Relaxed structures from a DFT study of a vacancy of Al next to interstitial H in AlAs (F-43m)

They can include metastable forms and reference structures, such as a clean host or a free molecule. Learned potentials proposed many of the starting structures, and made any amorphous part.

A periodic cell (Al127As128H, net moment 2 μB), relaxed in HSE06:
256
Lattice="-11.3649 11.3649 11.3649 11.3649 -11.3649 11.3649 11.3649 11.3649 -11.3649" pbc="T T T"
Al 11.366 8.523 -8.524
Al 8.524 11.365 -8.526
As 7.1 7.102 -7.102
As 12.788 7.104 -7.099
As 9.945 9.944 -7.106
Al 5.679 5.681 -5.68
Al 11.365 5.682 -5.682
Al 8.526 8.522 -5.687
Al 8.517 14.2 -5.684
As 12.787 4.265 -4.26
As 4.257 7.1 -4.257
As 9.944 7.102 -4.262
As 7.108 9.944 -4.268
As 12.785 9.942 -4.261
As 9.943 12.783 -4.263
As 7.099 15.624 -4.262
Al 5.692 8.521 -2.852
Al 17.05 2.845 -2.837
Al 2.832 5.682 -2.831
Al 8.524 5.679 -2.843
Al 14.21 5.684 -2.837
Al 11.365 8.522 -2.841
Al 8.526 11.363 -2.843
Al 5.682 14.206 -2.842
As 1.419 1.419 -1.421
As 12.786 1.421 -1.42
As 18.47 1.424 -1.417
As 4.26 4.259 -1.42
As 9.944 4.256 -1.425
As 15.63 4.265 -1.417
As 1.404 7.093 -1.406
As 7.104 7.1 -1.422
As 12.785 7.102 -1.419
As 9.944 9.943 -1.42
As 4.28 9.952 -1.438
As 7.108 12.788 -1.424
As 4.264 15.632 -1.424
As 1.418 18.468 -1.42
Al -0.002 0.001 0.002
Al 5.682 -0.001 -0.001
Al 11.365 -0.001 -0.001
Al 17.049 0.003 0.001
Al 2.835 2.841 0
Al 8.524 2.837 -0.002
Al 14.208 2.843 0.001
Al 5.684 5.677 -0.002
Al 11.365 5.679 -0.002
Al 2.878 8.5 -0.045
Al 8.525 8.521 -0.001
Al 5.694 11.368 -0.003
Al 2.843 14.218 -0.003
Al -0.045 5.746 0.085
As 1.543 10.067 1.313
As 1.42 -1.421 1.421
As 7.102 -1.421 1.421
As 12.786 -1.42 1.421
As 18.466 -1.422 1.421
As -1.422 1.422 1.421
As 4.26 1.42 1.419
As 9.943 1.418 1.421
As 15.627 1.422 1.422
As 1.408 4.256 1.411
As 7.104 4.258 1.419
As 12.784 4.26 1.421
As 4.264 7.099 1.42
As 9.944 7.101 1.421
As 7.106 9.944 1.421
As 4.288 12.812 1.411
As 1.42 15.63 1.421
As -1.317 7.207 1.593
H 0.671 9.196 2.178
Al 5.684 -2.842 2.844
Al 11.366 -2.839 2.843
Al 17.045 -2.842 2.841
Al 2.842 -0.002 2.842
Al 8.523 -0.001 2.842
Al 14.206 0.001 2.841
Al -0.003 2.842 2.846
Al 5.68 2.839 2.838
Al 11.364 2.84 2.841
Al 17.051 2.846 2.84
Al -2.807 5.717 2.81
Al 2.825 5.672 2.819
Al 8.523 5.68 2.841
Al 14.206 5.683 2.839
Al 5.684 8.523 2.838
Al 11.364 8.526 2.841
Al 8.525 11.367 2.844
Al -0.002 14.209 2.838
Al 5.699 14.223 2.846
Al 2.843 17.049 2.844
Al 2.894 11.418 2.862
As 7.105 -4.261 4.265
As 12.784 -4.263 4.264
As 4.262 -1.422 4.264
As 9.943 -1.421 4.264
As 15.624 -1.423 4.262
As 1.42 1.417 4.261
As 7.1 1.42 4.263
As 12.782 1.418 4.262
As 18.464 1.416 4.26
As -1.443 4.251 4.255
As 4.257 4.263 4.259
As 9.942 4.259 4.263
As 15.621 4.258 4.26
As 1.425 7.05 4.292
As 7.103 7.103 4.26
As 12.784 7.104 4.259
As -1.474 9.949 4.292
As 4.269 9.947 4.263
As 9.944 9.947 4.265
As -4.261 12.781 4.259
As 1.423 12.793 4.263
As 7.106 12.79 4.266
As -1.421 15.627 4.26
As 4.265 15.631 4.266
Al 5.687 -5.68 5.69
Al 11.363 -5.68 5.689
Al 2.847 -2.843 5.689
Al 8.526 -2.842 5.689
Al 14.205 -2.843 5.685
Al 0 -0.002 5.682
Al 5.682 -0.002 5.686
Al 11.362 -0.001 5.685
Al 17.046 -0.003 5.679
Al 2.837 2.839 5.68
Al 8.521 2.839 5.685
Al 14.203 2.84 5.679
Al -0.036 5.661 5.681
Al 5.678 5.684 5.677
Al 11.363 5.686 5.678
Al 17.04 5.677 5.681
Al -2.863 8.489 5.682
Al 2.822 8.54 5.668
Al 8.523 8.525 5.683
Al 0.016 11.346 5.668
Al 5.687 11.369 5.688
Al -2.841 14.202 5.677
Al 2.845 14.212 5.688
As 7.108 -7.098 7.112
As 12.784 -7.103 7.107
As 4.271 -4.259 7.115
As 9.945 -4.261 7.112
As 7.103 -1.422 7.107
As 12.783 -1.422 7.105
As 4.26 1.421 7.102
As 9.94 1.417 7.108
As 15.628 1.422 7.099
As 1.417 4.258 7.102
As 7.098 4.263 7.101
As 12.785 4.267 7.097
As -1.43 7.094 7.11
As 4.25 7.105 7.09
As 9.943 7.103 7.103
As 15.623 7.102 7.102
As -4.266 9.941 7.102
As 1.42 9.945 7.11
As 7.105 9.946 7.105
As 12.783 9.944 7.104
As -7.103 12.784 7.102
As -1.419 12.775 7.09
As 4.264 12.788 7.106
As -4.261 15.623 7.101
Al 11.362 -8.507 8.544
Al 8.527 -5.679 8.543
Al 5.699 -2.844 8.544
Al 11.367 -2.839 8.534
Al 2.841 -0.002 8.523
Al 8.523 -0.009 8.534
Al 14.208 0.002 8.514
Al -0.004 2.836 8.525
Al 5.68 2.841 8.523
Al 11.362 2.851 8.513
Al -2.848 5.676 8.528
Al 2.835 5.684 8.518
Al 8.52 5.684 8.521
Al 14.204 5.685 8.522
Al -5.688 8.52 8.525
Al -0.006 8.518 8.522
Al 5.676 8.527 8.518
Al 11.362 8.524 8.524
Al -2.841 11.359 8.518
Al 2.844 11.368 8.527
Al 8.524 11.369 8.528
Al -5.684 14.204 8.523
Al 0.003 14.201 8.518
As 4.26 -1.422 9.944
As 1.42 1.419 9.945
As 7.1 1.42 9.945
As 12.793 1.439 9.927
As -1.42 4.261 9.946
As 4.258 4.263 9.94
As 9.941 4.263 9.943
As -4.264 7.104 9.946
As 1.419 7.103 9.943
As 7.097 7.104 9.94
As -7.105 9.944 9.945
As -1.421 9.943 9.943
As 4.262 9.945 9.945
As 9.943 9.944 9.946
As -4.261 12.782 9.94
As 9.953 -7.077 9.975
As 7.128 -4.252 9.975
As 9.934 -1.437 9.959
Al 11.34 0.037 11.32
Al 8.524 -8.513 11.369
Al 5.693 -5.682 11.369
Al 8.586 -2.886 11.449
Al 2.842 -2.843 11.367
Al -0.001 -0.001 11.366
Al 5.681 -0.005 11.365
Al -2.839 2.842 11.367
Al 2.84 2.841 11.364
Al 8.518 2.843 11.363
Al -5.682 5.686 11.367
Al 0 5.682 11.365
Al 5.678 5.683 11.363
Al 11.362 5.684 11.364
Al -8.525 8.523 11.366
Al -2.842 8.524 11.365
Al 2.84 8.524 11.364
Al 8.52 8.524 11.363
As 7.108 -7.097 12.793
As 4.262 -4.263 12.786
As 1.42 -1.42 12.786
As 7.097 -1.433 12.776
As -1.42 1.421 12.788
As 4.26 1.419 12.784
As 9.939 1.423 12.785
As -4.252 4.272 12.785
As 1.42 4.262 12.786
As 7.099 4.264 12.784
As -7.104 7.104 12.788
As -1.418 7.107 12.786
As 4.259 7.103 12.786
As 9.942 7.103 12.786
Al 5.683 -2.844 14.211
Al 2.839 0.001 14.207
Al 8.512 -0.015 14.184
Al -0.001 2.843 14.209
Al 5.68 2.84 14.203
Al -2.836 5.689 14.21
Al 2.84 5.682 14.207
Al 8.521 5.683 14.206
As 7.091 -4.283 15.62
As 4.258 -1.421 15.626
As 1.419 1.422 15.629
As -1.42 4.264 15.63
As 4.261 4.26 15.628
Al 2.838 -2.84 17.047
Al 5.68 -0.004 17.044
Al -0.002 0.006 17.054
Al -2.839 2.846 17.055
Al 2.838 2.841 17.051
As -1.419 1.43 18.48
Al 2.839 0 19.888

A periodic cell (Al127As128H, charge -1, net moment 1 μB), relaxed in r2SCAN:
256
Lattice="-11.3574 11.3574 11.3574 11.3574 -11.3574 11.3574 11.3574 11.3574 -11.3574" pbc="T T T"
Al 11.357 8.518 -8.519
As 7.097 7.097 -7.098
As 12.775 7.099 -7.096
As 9.938 9.939 -7.1
Al 17.032 5.679 -5.676
Al 8.52 8.518 -5.682
As 7.095 4.26 -4.259
As 12.775 4.264 -4.253
As 18.452 4.26 -4.26
As 9.936 7.099 -4.258
As 7.101 9.94 -4.265
Al 5.682 8.518 -2.851
Al 5.674 2.84 -2.839
Al 11.351 2.843 -2.835
Al 17.032 2.84 -2.839
Al 8.514 5.678 -2.839
Al 14.198 5.68 -2.836
Al 11.357 8.517 -2.837
Al 8.517 11.359 -2.841
Al 5.681 14.204 -2.845
As 7.094 1.421 -1.417
As 12.774 1.426 -1.414
As 4.252 4.257 -1.421
As 9.935 4.266 -1.413
As 15.617 4.262 -1.417
As 7.093 7.099 -1.42
As 12.779 7.102 -1.415
As 4.266 9.942 -1.437
As 9.935 9.938 -1.418
As 7.096 12.78 -1.421
As 4.259 15.622 -1.423
Al 5.674 0.002 0
Al 17.032 0.001 0
Al 2.826 2.841 0
Al 8.514 2.841 0
Al 14.197 2.843 0.002
Al 5.671 5.676 -0.002
Al 11.357 5.683 0.004
Al 2.855 8.487 -0.047
Al 8.513 8.519 0
Al 5.676 11.36 -0.002
Al 2.836 14.207 -0.004
As 1.528 10.045 1.313
As 1.417 -1.419 1.418
As 7.096 -1.419 1.42
As 12.775 -1.417 1.42
As 18.453 -1.419 1.42
As 4.252 1.42 1.418
As 9.935 1.422 1.421
As 15.616 1.423 1.422
As 1.395 4.256 1.395
As 7.093 4.26 1.42
As 12.778 4.264 1.423
As 4.251 7.095 1.416
As 9.934 7.101 1.423
As 7.091 9.938 1.42
As -1.432 12.762 1.442
As 4.266 12.795 1.416
As 9.935 12.777 1.42
As 1.415 15.619 1.42
As -1.267 7.179 1.545
H 0.63 9.191 2.168
Al 5.678 -2.838 2.841
Al 11.357 -2.838 2.84
Al 17.035 -2.84 2.839
Al 2.836 0.002 2.841
Al 8.514 0.003 2.84
Al 14.195 0.003 2.838
Al 19.876 0.005 2.837
Al 5.667 2.843 2.838
Al 11.356 2.843 2.839
Al -0.005 2.851 2.842
Al 17.044 2.85 2.833
Al 2.796 5.681 2.813
Al 8.511 5.681 2.84
Al 14.206 5.685 2.836
Al 5.664 8.52 2.838
Al 11.358 8.52 2.838
Al 8.513 11.358 2.84
Al 0 14.186 2.838
Al 5.682 14.209 2.84
Al -2.839 17.031 2.841
Al 2.836 17.037 2.84
Al -2.757 11.264 2.922
Al 2.855 11.405 2.871
As -1.441 4.263 4.245
As -1.265 9.812 4.178
As 7.097 -4.258 4.261
As 12.775 -4.261 4.259
As 4.257 -1.419 4.261
As 9.935 -1.418 4.26
As 15.613 -1.42 4.258
As 1.415 1.42 4.258
As 7.091 1.424 4.26
As 12.776 1.424 4.259
As 18.453 1.42 4.257
As 4.239 4.269 4.252
As 9.933 4.261 4.26
As 15.625 4.267 4.259
As -4.223 7.104 4.254
As 1.421 7.066 4.294
As 7.088 7.101 4.257
As 12.78 7.102 4.256
As 4.251 9.942 4.264
As 9.934 9.936 4.257
As -4.237 12.757 4.251
As 1.394 12.774 4.285
As 7.093 12.778 4.259
As -1.422 15.612 4.26
As 4.253 15.617 4.262
Al -2.778 8.59 5.616
Al -0.09 11.314 5.647
Al 11.353 -5.677 5.683
Al 17.032 -5.68 5.68
Al 2.841 -2.84 5.684
Al 8.518 -2.84 5.684
Al 14.194 -2.839 5.679
Al 0 0.001 5.681
Al 5.676 0 5.683
Al 11.355 0.004 5.68
Al 17.036 0.003 5.674
Al -2.839 2.847 5.67
Al 2.829 2.843 5.678
Al 8.513 2.84 5.681
Al 14.202 2.849 5.672
Al -5.653 5.699 5.66
Al -0.042 5.682 5.676
Al 5.661 5.684 5.675
Al 11.357 5.685 5.673
Al 2.797 8.546 5.678
Al 8.511 8.518 5.678
Al -5.664 11.358 5.68
Al 5.671 11.36 5.682
Al 11.357 11.354 5.675
Al -2.845 14.186 5.682
Al 2.825 14.194 5.68
Al 8.515 14.197 5.68
Al -0.004 17.032 5.678
As 4.264 -4.255 7.106
As 9.935 -4.259 7.104
As 15.61 -4.261 7.099
As 1.421 -1.419 7.103
As 7.097 -1.419 7.101
As 12.772 -1.419 7.097
As -1.423 1.421 7.097
As 4.255 1.423 7.099
As 9.931 1.418 7.102
As 15.617 1.424 7.094
As -4.259 4.263 7.096
As 1.409 4.263 7.096
As 7.087 4.263 7.096
As 12.778 4.267 7.091
As -7.09 7.1 7.092
As -1.441 7.114 7.096
As 4.24 7.107 7.09
As 9.933 7.098 7.097
As -4.25 9.932 7.091
As 7.093 9.938 7.098
As 1.396 9.964 7.103
As -7.097 12.775 7.096
As -1.421 12.79 7.111
As 4.252 12.779 7.101
As 9.935 12.771 7.092
Al 8.512 -5.681 8.529
Al 14.183 -5.679 8.522
Al 5.694 -2.846 8.536
Al 11.357 -2.837 8.529
Al 2.846 -0.003 8.525
Al 8.521 -0.013 8.532
Al 14.194 0.005 8.508
Al -0.004 2.839 8.519
Al 5.679 2.835 8.523
Al 11.355 2.85 8.508
Al -2.839 5.689 8.512
Al 2.829 5.681 8.515
Al 8.513 5.677 8.518
Al 14.202 5.686 8.51
Al -5.671 8.526 8.508
Al -0.005 8.516 8.508
Al 5.667 8.521 8.516
Al 11.356 8.52 8.515
Al -8.517 11.357 8.515
Al -2.846 11.362 8.509
Al 2.826 11.358 8.518
Al 8.514 11.358 8.518
As 9.936 -7.11 9.926
As 12.752 -4.283 9.942
As 4.27 -1.418 9.946
As 1.421 1.419 9.939
As 7.1 1.416 9.942
As 12.778 1.436 9.922
As -1.423 4.261 9.937
As 4.255 4.26 9.935
As 9.931 4.256 9.94
As -4.262 7.101 9.938
As 1.415 7.1 9.939
As 7.091 7.099 9.935
As 12.776 7.099 9.935
As -7.098 9.936 9.936
As -1.423 9.941 9.934
As 4.253 9.94 9.939
As 9.935 9.937 9.936
As 7.094 12.775 9.937
As 7.119 -4.25 9.957
As 9.925 -1.441 9.954
Al 11.325 0.034 11.324
Al 11.353 -11.353 11.358
Al 8.511 -8.509 11.354
Al 5.693 -5.679 11.357
Al 11.268 -5.646 11.401
Al 8.599 -2.921 11.45
Al 2.85 -2.841 11.362
Al 0.001 -0.001 11.36
Al 5.71 -0.023 11.381
Al -2.84 2.842 11.356
Al 2.846 2.833 11.361
Al 8.521 2.826 11.371
Al -5.679 5.685 11.356
Al 0 5.677 11.357
Al 5.676 5.675 11.359
Al 11.355 5.679 11.354
Al -8.519 8.521 11.355
Al -2.839 8.522 11.354
Al 2.836 8.517 11.357
Al 8.514 8.519 11.356
Al -0.005 11.358 11.354
As 9.934 -9.933 12.775
As 7.107 -7.091 12.783
As 4.271 -4.256 12.779
As 1.423 -1.419 12.777
As 7.141 -1.433 12.791
As 4.27 1.412 12.776
As -4.256 4.266 12.776
As 1.421 4.255 12.777
As 7.097 4.257 12.778
As -7.101 7.1 12.778
As -1.419 7.101 12.777
As 4.257 7.098 12.778
As 9.935 7.098 12.776
Al 8.579 -5.615 14.126
Al 5.711 -2.842 14.2
Al 2.85 -0.004 14.199
Al 0 2.838 14.199
Al 5.694 2.822 14.204
Al -2.838 5.683 14.198
Al 2.841 5.674 14.199
As 4.271 -1.421 15.614
As 1.421 1.416 15.614
As -1.421 4.259 15.617
As 4.264 4.252 15.614
Al 2.849 -2.835 17.031
Al 2.841 2.837 17.036
As 1.421 -1.422 18.452
As 1.417 4.254 18.451
Al -0.006 2.836 19.872
As 1.417 1.415 21.289

A periodic cell (Al127As128H, charge -1, net moment 1 μB), relaxed in HSE06:
256
Lattice="-11.3649 11.3649 11.3649 11.3649 -11.3649 11.3649 11.3649 11.3649 -11.3649" pbc="T T T"
As 9.941 9.939 -7.107
Al 8.519 8.521 -5.686
As 7.103 4.262 -4.264
As 12.786 4.255 -4.257
As 9.944 7.102 -4.264
As 7.102 9.945 -4.264
Al 5.67 2.845 -2.846
Al 11.363 2.838 -2.838
Al 8.521 5.683 -2.842
Al 14.207 5.681 -2.84
Al 5.682 8.524 -2.843
Al 11.364 8.524 -2.844
Al 2.841 11.366 -2.842
Al 8.523 11.366 -2.845
Al 5.681 14.21 -2.844
As 7.096 1.422 -1.421
As 12.786 1.419 -1.418
As 4.272 4.273 -1.42
As 9.943 4.263 -1.42
As 15.628 4.26 -1.422
As 1.422 7.099 -1.422
As 7.108 7.11 -1.421
As 12.785 7.105 -1.421
As 4.262 9.946 -1.421
As 9.946 9.947 -1.422
As 1.42 12.788 -1.421
As 7.103 12.787 -1.423
As 4.258 15.632 -1.425
As 1.281 1.327 -1.257
Al 2.793 2.803 -0.098
Al 5.669 -0.002 0.001
Al 11.363 0 0.002
Al 17.057 0.004 -0.003
Al 8.518 2.841 -0.003
Al 14.206 2.845 0.002
Al 5.684 5.686 -0.004
Al 11.362 5.685 0.002
Al 2.84 8.521 -0.003
Al 8.526 8.528 0.002
Al 0 11.366 0.002
Al 5.684 11.365 0.001
Al 2.844 14.208 -0.001
Al 0.001 17.061 0
As 7.104 -1.419 1.417
As 12.785 -1.422 1.42
As 4.256 1.448 1.395
As 9.943 1.424 1.421
As 15.625 1.42 1.417
As 1.449 4.266 1.394
As 7.107 4.268 1.42
As 12.785 4.267 1.424
As 4.267 7.109 1.42
As 9.946 7.108 1.424
As 1.421 9.945 1.42
As 7.106 9.948 1.423
As 4.264 12.787 1.422
As 1.419 15.626 1.417
As 1.528 -1.528 1.534
Al 11.366 -2.843 2.842
Al 8.522 0.001 2.84
Al 14.206 0.002 2.84
Al 19.875 -0.038 2.815
Al 5.677 2.842 2.828
Al 11.362 2.847 2.844
Al 17.048 2.841 2.833
Al 0.038 2.855 2.815
Al 2.841 5.682 2.83
Al 8.524 5.686 2.844
Al -0.002 8.524 2.84
Al 5.685 8.526 2.843
Al 2.843 11.364 2.842
Al -0.001 14.207 2.84
Al 5.69 14.2 2.848
Al 2.845 17.038 2.84
Al 2.892 0.031 2.859
Al 14.201 5.691 2.85
Al 11.362 8.529 2.854
Al 8.528 11.362 2.853
Al -0.031 19.838 2.859
As 18.472 1.415 4.249
As -1.415 4.258 4.249
As 7.107 -4.265 4.264
As 12.782 -4.264 4.264
As 4.28 -1.424 4.273
As 9.944 -1.419 4.26
As 15.626 -1.422 4.257
As 1.426 1.424 4.258
As 7.102 1.424 4.257
As 12.784 1.423 4.261
As 4.263 4.265 4.257
As 9.947 4.27 4.268
As 15.629 4.263 4.26
As 1.422 7.104 4.257
As 7.105 7.106 4.264
As 12.786 7.112 4.275
As -1.423 9.945 4.261
As 4.264 9.947 4.264
As 9.946 9.947 4.275
As -4.27 12.783 4.268
As 1.419 12.785 4.26
As 7.11 12.786 4.272
As -1.424 15.628 4.257
As 4.265 15.622 4.264
As 1.424 18.45 4.273
Al 5.688 -5.688 5.686
Al 11.371 -5.693 5.692
Al 17.047 -5.682 5.68
Al 2.843 -2.843 5.682
Al 8.528 -2.842 5.683
Al 14.206 -2.841 5.68
Al 0 -0.001 5.672
Al 5.694 0.001 5.689
Al 11.364 0.002 5.683
Al 17.046 -0.001 5.676
Al -2.838 2.838 5.669
Al 2.844 2.846 5.679
Al 8.522 2.844 5.68
Al 14.204 2.846 5.682
Al 0.001 5.684 5.676
Al 5.682 5.683 5.68
Al 11.357 5.702 5.699
Al -2.846 8.526 5.682
Al 2.841 8.524 5.68
Al 8.522 8.523 5.698
Al -0.002 11.365 5.683
Al 5.693 11.359 5.692
Al -2.844 14.208 5.68
Al 2.842 14.202 5.683
Al -0.002 17.035 5.689
As 7.106 -7.106 7.105
As 12.779 -7.111 7.113
As 4.263 -4.263 7.103
As 9.946 -4.261 7.102
As 15.627 -4.259 7.101
As 1.42 -1.42 7.098
As 7.11 -1.421 7.108
As 12.785 -1.42 7.103
As -1.42 1.42 7.096
As 4.263 1.421 7.101
As 9.944 1.423 7.103
As 15.627 1.422 7.1
As -4.26 4.26 7.095
As 1.419 4.263 7.101
As 7.102 4.262 7.101
As 12.784 4.266 7.103
As -1.422 7.103 7.099
As 4.259 7.103 7.101
As 9.952 7.124 7.126
As -4.266 9.945 7.103
As 1.42 9.945 7.103
As 7.11 9.951 7.113
As -7.124 12.778 7.126
As -1.424 12.786 7.103
As 4.261 12.784 7.102
Al 8.533 -5.689 8.525
Al 14.209 -5.692 8.518
Al 5.684 -2.842 8.525
Al 11.367 -2.845 8.526
Al 2.841 0.001 8.521
Al 8.527 0.002 8.527
Al -0.001 2.842 8.52
Al 5.682 2.843 8.523
Al 11.363 2.848 8.525
Al -2.845 5.684 8.521
Al 2.841 5.683 8.522
Al 8.52 5.695 8.519
Al 14.19 5.699 8.529
Al -5.699 8.54 8.529
Al -0.001 8.524 8.523
Al 5.691 8.521 8.518
Al -2.848 11.367 8.525
Al 2.845 11.363 8.526
Al 5.688 14.197 8.525
Al 11.274 8.622 8.607
Al 8.592 11.287 8.586
As 9.963 -7.107 9.92
As 7.105 -4.263 9.942
As 4.26 -1.42 9.944
As 9.946 -1.421 9.947
As 1.417 1.419 9.942
As 7.102 1.421 9.945
As -1.423 4.262 9.942
As 4.255 4.257 9.944
As 9.943 4.269 9.943
As -4.268 7.107 9.94
As 1.419 7.103 9.944
As 7.091 7.093 9.945
As 12.76 7.122 9.931
As -1.423 9.945 9.944
As 4.266 9.943 9.942
As -7.123 9.97 9.931
As 7.106 12.767 9.92
As 10.038 10.084 10.108
Al 8.514 -8.514 11.311
Al -8.492 8.492 11.333
Al 8.562 8.572 11.268
Al 5.679 -5.679 11.363
Al 11.361 -5.692 11.362
Al 2.838 -2.838 11.368
Al 8.52 -2.841 11.367
Al 0 -0.001 11.368
Al 5.679 0.002 11.367
Al -2.836 2.836 11.367
Al 2.837 2.839 11.367
Al 8.524 2.847 11.362
Al -5.673 5.673 11.364
Al 0 5.681 11.366
Al 5.679 5.68 11.361
Al -2.843 8.521 11.364
Al 2.844 8.525 11.362
H -10.694 10.693 12.001
As 9.874 -9.875 12.827
As 7.103 -7.103 12.777
As 4.259 -4.259 12.789
As 9.945 -4.26 12.782
As 1.42 -1.42 12.791
As 7.098 -1.42 12.789
As -1.418 1.418 12.79
As 4.257 1.419 12.789
As 9.941 1.421 12.786
As -4.255 4.255 12.788
As 1.417 4.258 12.788
As 7.097 4.258 12.785
As -7.089 7.089 12.788
As -1.422 7.101 12.786
As 4.256 7.098 12.785
As 9.917 7.109 12.76
As 7.099 9.916 12.759
Al 8.524 -5.683 14.198
Al 5.674 -2.836 14.215
Al 2.836 0.003 14.218
Al 8.518 0.003 14.209
Al 0.003 2.836 14.218
Al 5.679 2.841 14.209
Al -2.835 5.674 14.213
Al 2.839 5.68 14.208
Al 8.523 5.687 14.193
Al -5.673 8.52 14.205
Al 5.682 8.524 14.195
As 7.102 -4.264 15.625
As 4.252 -1.421 15.64
As 1.418 1.419 15.64
As -1.421 4.255 15.637
As 4.259 4.26 15.629
As 7.1 7.102 15.621
Al 5.676 -5.676 17.05
Al 2.816 -2.816 17.082
Al -0.003 0.003 17.082
Al 5.663 0.008 17.064
Al -2.822 2.822 17.075
Al 2.841 2.843 17.063
As 4.256 -4.256 18.471
As 1.406 -1.406 18.514
As -1.416 1.416 18.506
Al 2.743 0.091 19.972
Al 0.078 2.773 19.951
